First-principles data

Calculations on monoclinic Y₂Co₂RhGe (C2/m) with GGA-PBEsol yield a longitudinal speed of sound in a polycrystal of 5.096 km/s, a transverse speed of sound in a polycrystal of 2.535 km/s and an elastic Debye temperature of 337.1 K.

Calculations on MgYAuGa (F-43m) with GGA-PBEsol (remark: without LO-TO splitting) yield a highest zone-center phonon of 215 cm⁻¹.

Calculations on tetragonal Cs₂K₂Mg₄SbAs₃ (I4mm) (+1.5% equibiaxial strain in (001), other strain components zero) with r²SCAN yield a calculated smallest direct gap of 1.464 eV.

With optPBE-vdW, we obtain for monoclinic CsBeBr₃ (C2/m) a volume of 33.6 Å³ per atom.

Calculations on Ag2ScF5 (Immm) with r²SCAN yield a lowest optical phonon at the zone centre (negative if imaginary) of 72.03 cm⁻¹, a mean electronic relative permittivity of 2.814 and a long-wavelength refractive index (mean over directions) of 1.677.

Calculations on trigonal Sc₂Se (P-3m1) with r²SCAN yield a resistivity from phonons at 300 K (in the basal plane) of 81.83 μΩ cm, a resistivity from phonons at 300 K (along c) of 71.57 μΩ cm, an electron-phonon coupling constant λ of 0.456 and an electrons' mean free path at 300 K of 2.315 nm.

Calculations on Sr2SnO4 (Cmce) (-3% biaxial strain in the (100) plane, other dimensions held) with rigid-ion Morse (force field) (remark: doubtful; without LO-TO splitting) yield a highest zone-center phonon of 834 cm⁻¹.

Calculations on tetragonal CaMg₂Au₂ (I4/mmm) with SCAN yield a volume of 21.6 Å³ per atom.

Calculations on trigonal LiRhS₂ (P-3m1) (strained +1.5% in shear between [0001] and [1-100]) with GGA-PBEsol (remark: doubtful) yield a static dielectric constant of 19.1.

Calculations on auricupride (AuCu₃) with GGA-PBEsol yield a calculated band gap of 0.00 eV. As measured, AuCu3 (Pm-3m) has a band gap of 0 eV (a metal, no gap).

With GGA-PBEsol, we obtain for chalcopyrite CdGeP2 (I-42d) (remark: without LO-TO splitting) a highest zone-center phonon of 377 cm⁻¹.

Calculations on tetragonal Li₂InAlSe₄ (I-4) with TASK yield an electron effective mass of 0.46 electron masses.

With MS-PBEl, we obtain for tetragonal Ir₂InPb (P4/mmm) (same cell size and shape as Ir₂InGa) (remark: doubtful) a mean Fermi velocity of 8.351 10⁵ m/s.

Calculations on monoclinic MgCdZn₂S₄ (Cm) with GGA-PBEsol yield a lowest optical phonon at the zone centre (negative if imaginary) of 55.22 cm⁻¹, a mean electronic relative permittivity of 5.612 and a long-wavelength refractive index (mean over directions) of 2.369.

With evGW@r2SCAN, we obtain for cubic barium difluoride (remark: doubtful: differences from other cells or methods may come from unequal k-meshes, smearings or other settings) a calculated smallest direct gap of 11.05 eV. In experiments on BaF2 (Fm-3m), the smallest direct gap is 11.0 eV (fluorite, single crystal, Γ15-Γ1 interband transition, above exciton peak, reflection spectra).

Calculations on orthorhombic Ge₂Si₃ (Imm2) with GFN1-xTB (tight binding) yield a volume of 22.9 Å³ per atom.

With GGA-PBEsol, we obtain for Cr4N (Cmmm) (remark: doubtful: it relaxed to a cell whose proportions differ from the given one's by over 8%) a formation energy of -0.19 eV per atom.

Calculations on tetragonal KCuAl₂Se₄ (I-4) with GGA-PBEsol yield a lowest optical phonon at the zone centre (negative if imaginary) of 35.82 cm⁻¹.

With AM05, we obtain for YMgAl (Imma) a density of states within about 0.2 eV of the Fermi level of 0.820 states/eV per atom.

With r²SCAN, we obtain for orthorhombic TiNbSi₄C₆ (Pmm2) a lowest optical phonon at the zone centre (negative if imaginary) of 108.0 cm⁻¹.

With r²SCAN, we obtain for tetragonal calcium wolframate (CaWO₄) (I4₁/a) (strained +2.25% in shear between [110] and [001]) an energy relative to the unstrained cell of 0.699 meV/atom and a shear stress of 0.766 GPa.

With HSE, we obtain for rhombohedral CsKBr₂ (R-3m) (external pressure of 2 GPa) a calculated smallest direct gap of 5.718 eV.

Calculations on La2ScAlO6 (R-3) with PET-OMat-S (machine-learned potential) yield an elastic constant C44 of 75.67 GPa, a Poisson's ratio (Hill average) of 0.286, a longitudinal speed of sound in a polycrystal of 6.779 km/s, a transverse speed of sound in a polycrystal of 3.712 km/s and an elastic Debye temperature of 533.6 K.

Calculations on monoclinic K₂NaAu₃C₆ (C2/m) with GGA-PBEsol yield a hole mass (harmonic mean over directions) of 0.742 m_e, a shear modulus (Hill average) of 20.14 GPa, a Young's modulus (Hill average) of 51.89 GPa, a highest zone-centre vibration of the computed cell of 1990 cm⁻¹, an energy of mixing from NaAuC2 and KAuC2 in the P4/mmm structure of 11.75 meV/atom and a Poisson's ratio (Hill average) of 0.288.